Computed values

Formula	Space group	Case	Functional	Result
cubic TiMoMn₄	#216	-	PBEsol	formation energy -0.2 eV/atom
tetragonal MnFeCo₃Ni₃	#99	+3.6% biaxial strain in the (001) plane, other dimensions held	SCAN	magnetic moment 1.7 Bohr magnetons per atom
orthorhombic Hf₆AlGaN₂	#38	-	SevenNet-0 (machine-learned potential)	formation energy -1.0 eV/atom
rhombohedral Ir₃PtCu	#160	at 2.5 GPa	r2SCAN	theoretical Eg 0.0 eV